{"formula": "tetragonal (P42/nmc) HfO2 with Ti on 6.25% of the cation sites", "case": "clamped to the polar phase's (111) plane at +1% biaxial strain, in its own lowest orientation, one quasi-random Hf30Ti2O64 cell", "xc": "r²SCAN", "remark": "not checked against measurements; the tetragonal cell is distorted, and is tetragonal only on average", "one third of the trace of the optical dielectric tensor": 4.78}
{"formula": "HfO2 in the tetragonal P42/nmc structure with Mg replacing 6.25% of the cations, charge-balanced by vacancies on 3.12% of the O sites", "case": "fully relaxed, single Hf30Mg2O62 SQS", "xc": "HSE06", "remark": "not checked against measurements; the tetragonal cell is distorted, and is tetragonal only on average", "one third of the trace of the optical dielectric tensor": 4.31}
{"formula": "tetragonal (P42/nmc) Hf0.5Zr0.5O2 with Ge on 6.25% of the cation sites", "case": "clamped to the polar phase's (001) plane at +2% biaxial strain, in its own lowest orientation, one quasi-random Hf15Zr15Ge2O64 cell", "xc": "GGA-PBEsol", "remark": "not checked against measurements; the tetragonal cell is distorted, and is tetragonal only on average", "one third of the trace of the optical dielectric tensor": 5.12}
{"formula": "polar o-HfO2 with 3.12% of the cations replaced by Cd and 1.56% of the O sites left vacant as compensation", "case": "fully relaxed, single Hf31CdO63 SQS", "xc": "GGA-PBEsol", "remark": "not checked against measurements", "one third of the trace of the optical dielectric tensor": 5.12}
{"formula": "t-phase Hf0.5Zr0.5O2 (space group P42/nmc) with 3.12 cation% Gd and 3.12 cation% Ta", "case": "fully relaxed, single Hf15Zr15GdTaO64 SQS", "xc": "LDA", "remark": "not checked against measurements; the cell is held, and may deform if free", "one third of the trace of the optical dielectric tensor": 5.41}
{"formula": "Pca21-phase HfO2 doped with 12.5% Al and 6.25% Si (cation-site basis) and containing 3.12% compensating O vacancies (O-site basis)", "case": "fully relaxed, single Hf26Al4Si2O62 SQS", "xc": "r2SCAN+rVV10", "remark": "not checked against measurements", "one third of the trace of the optical dielectric tensor": 4.40}
{"formula": "Hf0.5Zr0.5O2 in the tetragonal P42/nmc structure with Al replacing 6.25% of the cations, charge-balanced by vacancies on 1.56% of the O sites", "case": "epitaxial constraint: polar phase (111), biaxial strain +1%, orientation of lowest energy for this phase, 1 SQS, Hf15Zr15Al2O63", "xc": "r2SCAN+rVV10", "remark": "not checked against measurements; the tetragonal cell is distorted, and is tetragonal only on average", "one third of the trace of the optical dielectric tensor": 4.79}
{"formula": "Hf0.5Zr0.5O2 in the tetragonal P42/nmc structure with Ga replacing 12.5% of the cations, charge-balanced by vacancies on 3.12% of the O sites", "case": "epitaxial constraint: polar phase (001), biaxial strain -2%, orientation of lowest energy for this phase, 1 SQS, Hf14Zr14Ga4O62", "xc": "LDA", "remark": "not checked against measurements; the tetragonal cell is distorted, and is tetragonal only on average", "one third of the trace of the optical dielectric tensor": 5.22}
{"formula": "monoclinic (P21/c) Hf0.5Zr0.5O2 with S on 3.12% of the anion sites", "case": "stress-free, one quasi-random Hf16Zr16O62S2 cell", "xc": "r²SCAN", "remark": "not checked against measurements", "one third of the trace of the optical dielectric tensor": 4.95}
{"formula": "Hf0.5Zr0.5O2 in the tetragonal P42/nmc structure with La replacing 12.5% of the cations, charge-balanced by vacancies on 3.12% of the O sites", "case": "fully relaxed, single Hf14Zr14La4O62 SQS", "xc": "r²SCAN", "remark": "not checked against measurements; the tetragonal cell is distorted, and is tetragonal only on average", "one third of the trace of the optical dielectric tensor": 4.82}
{"formula": "tetragonal (P42/nmc) HfO2 with La on 12.5% of the cation sites and compensating vacancies on 3.12% of the O sites", "case": "stress-free, one quasi-random Hf28La4O62 cell", "xc": "r2SCAN+rVV10", "remark": "not checked against measurements; the tetragonal cell is distorted, and is tetragonal only on average; nearer to cubic than to tetragonal", "one third of the trace of the optical dielectric tensor": 4.69}
{"formula": "P21/c Hf0.25Zr0.75O2 with 6.25% of the cations replaced by Ge", "case": "fully relaxed, single Zr23Hf7Ge2O64 SQS", "xc": "r²SCAN", "remark": "not checked against measurements", "one third of the trace of the optical dielectric tensor": 4.74}
{"formula": "monoclinic (P21/c) ZrO2 with Ga on 6.25% of the cation sites and compensating vacancies on 1.56% of the O sites", "case": "stress-free, one quasi-random Zr30Ga2O63 cell", "xc": "r2SCAN+rVV10", "remark": "not checked against measurements", "one third of the trace of the optical dielectric tensor": 4.80}
{"formula": "HfO2 in the tetragonal P42/nmc structure with Al replacing 6.25% of the cations, charge-balanced by vacancies on 1.56% of the O sites", "case": "fully relaxed, single Hf30Al2O63 SQS", "xc": "HSE06", "remark": "not checked against measurements; the tetragonal cell is distorted, and is tetragonal only on average", "one third of the trace of the optical dielectric tensor": 4.33}
{"formula": "Hf0.5Zr0.5O2 in the tetragonal P42/nmc structure with Ga replacing 6.25% of the cations, charge-balanced by vacancies on 1.56% of the O sites", "case": "epitaxial constraint: polar phase (111), biaxial strain +2%, orientation of lowest energy for this phase, 1 SQS, Hf15Zr15Ga2O63", "xc": "r2SCAN+rVV10", "remark": "not checked against measurements; the tetragonal cell is distorted, and is tetragonal only on average", "one third of the trace of the optical dielectric tensor": 4.81}
{"formula": "ZrO2 in the tetragonal P42/nmc structure with La replacing 12.5% of the cations, charge-balanced by vacancies on 3.12% of the O sites", "case": "epitaxial constraint: polar phase (111), biaxial strain -2%, orientation of lowest energy for this phase, 1 SQS, Zr28La4O62", "xc": "r2SCAN+rVV10", "remark": "not checked against measurements; the tetragonal cell is distorted, and is tetragonal only on average", "one third of the trace of the optical dielectric tensor": 4.98}
{"formula": "Pca21-phase Hf0.5Zr0.5O2 doped with 3.12% Y and 3.12% Ga (cation-site basis) and containing 1.56% compensating O vacancies (O-site basis)", "case": "fully relaxed, single Hf15Zr15YGaO63 SQS", "xc": "LDA", "remark": "not checked against measurements", "one third of the trace of the optical dielectric tensor": 5.26}
{"formula": "P21/c Hf0.5Zr0.5O2 with 12.5% of the cations replaced by Sc, charge-balanced by O vacancies at 3.12% site concentration", "case": "fully relaxed, single Hf14Zr14Sc4O62 SQS", "xc": "LDA", "remark": "not checked against measurements", "one third of the trace of the optical dielectric tensor": 5.03}
{"formula": "O-deficient t-Hf0.5Zr0.5O2 (P42/nmc) with 3.12% of O sites vacant and uncompensated", "case": "epitaxial constraint: polar phase (001), biaxial strain 0%, orientation of lowest energy for this phase, 1 SQS, Hf16Zr16O62", "xc": "r²SCAN", "remark": "not checked against measurements", "one third of the trace of the optical dielectric tensor": 5.29}
{"formula": "Hf0.5Zr0.5O2 in the tetragonal P42/nmc structure with Ca replacing 3.12% of the cations, charge-balanced by vacancies on 1.56% of the O sites", "case": "epitaxial constraint: polar phase (111), biaxial strain 0%, orientation of lowest energy for this phase, 1 SQS, Zr16Hf15CaO63", "xc": "LDA", "remark": "not checked against measurements", "one third of the trace of the optical dielectric tensor": 5.34}
{"formula": "tetragonal (P42/nmc) HfO2 with Y on 12.5% of the cation sites and compensating vacancies on 3.12% of the O sites, with the dopants filling adjacent cation planes in turn, normal to the polar phase's a axis", "case": "unstrained Hf28Y4O62 supercell", "xc": "r²SCAN", "remark": "not checked against measurements; the tetragonal cell is distorted, and is tetragonal only on average", "one third of the trace of the optical dielectric tensor": 4.59}
{"formula": "Pca21-phase Hf0.5Zr0.5O2 doped with 3.12% Y and 3.12% Sc (cation-site basis) and containing 1.56% compensating O vacancies (O-site basis)", "case": "fully relaxed, single Hf15Zr15YScO63 SQS", "xc": "LDA", "remark": "not checked against measurements", "one third of the trace of the optical dielectric tensor": 5.26}
{"formula": "polar o-ZrO2 with 12.5% of the cations replaced by B and 3.12% of the O sites left vacant as compensation", "case": "fully relaxed, single Zr28B4O62 SQS", "xc": "GGA-PBEsol", "remark": "not checked against measurements; the polar phase is strongly distorted", "one third of the trace of the optical dielectric tensor": 5.08}
{"formula": "ZrO2 in the tetragonal P42/nmc structure with Al replacing 6.25% of the cations, charge-balanced by vacancies on 1.56% of the O sites", "case": "epitaxial constraint: polar phase (111), biaxial strain +2%, orientation of lowest energy for this phase, 1 SQS, Zr30Al2O63", "xc": "r2SCAN+rVV10", "remark": "not checked against measurements; the tetragonal cell is distorted, and is tetragonal only on average", "one third of the trace of the optical dielectric tensor": 4.92}